First-principles data

HSE06 hybrid DFT run on CaCu3S3 [R-3], Sr substituting for Ca, 1 of 8 replaced finished: substitution energy E_sub = 0.1 eV